Calculated properties

- hexagonal WZrNa₂S₄ (P-6m2, #187): PET-OMAD-S (machine-learned potential) arithmetic mean of the Voigt and Reuss shear moduli 35.96 GPa, Young's modulus E in the Hill approximation 91.70 GPa, stiffness matrix element C11 129.8 GPa, stiffness matrix element C12 54.92 GPa, stiffness matrix element C13 36.74 GPa, stiffness matrix element C33 102.8 GPa
- rhombohedral Al₃Ga₂As₃Sb₂ (R3m, #160): MACE-MPA-0 (machine-learned potential) arithmetic mean of the Voigt and Reuss shear moduli 27.94 GPa, Young's modulus E in the Hill approximation 72.67 GPa, stiffness matrix element C11 103.2 GPa, stiffness matrix element C12 39.84 GPa, stiffness matrix element C13 35.48 GPa, stiffness matrix element C33 119.2 GPa
- hexagonal Pt₆RhIr (P-6m2, #187): PET-OMAD-S (machine-learned potential) arithmetic mean of the Voigt and Reuss shear moduli 65.49 GPa, Young's modulus E in the Hill approximation 182.4 GPa, stiffness matrix element C11 438.1 GPa, stiffness matrix element C12 233.0 GPa, stiffness matrix element C13 207.1 GPa, stiffness matrix element C33 392.6 GPa
- Mo3Ag (P2/m): EAM (force field) arithmetic mean of the Voigt and Reuss shear moduli 91.09 GPa, Young's modulus E in the Hill approximation 236.9 GPa
- Ba2FeNbO6 (P4/mmm): MACE-MPA-0 (machine-learned potential) arithmetic mean of the Voigt and Reuss shear moduli 77.56 GPa, Young's modulus E in the Hill approximation 196.0 GPa, stiffness matrix element C11 257.1 GPa, stiffness matrix element C12 92.03 GPa, stiffness matrix element C13 92.93 GPa, stiffness matrix element C33 187.1 GPa
- monoclinic Al₃As₂Sb (Cm, #8): SevenNet-0 (machine-learned potential) arithmetic mean of the Voigt and Reuss shear moduli 25.29 GPa, Young's modulus E in the Hill approximation 66.58 GPa, VRH Poisson's ratio 0.316, calculated Vickers hardness (empirical relation) 3.819 GPa, aggregate compressional wave velocity VP 4.954 km s⁻¹, S-wave velocity of the polycrystalline material 2.569 km s⁻¹
- tetragonal Zn₂MnLa (P4/mmm, #123): SevenNet-l3i5 (machine-learned potential) arithmetic mean of the Voigt and Reuss shear moduli 25.67 GPa, Young's modulus E in the Hill approximation 66.59 GPa, stiffness matrix element C11 59.13 GPa, stiffness matrix element C12 41.80 GPa, stiffness matrix element C13 54.72 GPa, stiffness matrix element C33 113.1 GPa
- orthorhombic GePb₄C₄Sn (Imm2, #44): MACE-MPA-0 (machine-learned potential) arithmetic mean of the Voigt and Reuss shear moduli 13.31 GPa, Young's modulus E in the Hill approximation 37.63 GPa